Computed values

We ran HISS on a •C≡Si3 center with Br added close to the SiO2/4H-SiC{0001} interface (1.0 Å inside 4H-SiC from interface 2, SiO2/4H-SiC on the (000-1) C face) (remark: one site in one model; the site was built around H, so may be tight; a lower structure may be missing; not checked against measurements) and found that its passivation reaction energy (negative if exothermic) exchanging atoms with Br2 molecules (Fermi level at mid-gap of 4H-SiC) is 0.54 eV and its passivation reaction energy (negative if exothermic) from HBr, releasing 1/2 H2 (Fermi level at mid-gap of 4H-SiC) is 1.10 eV.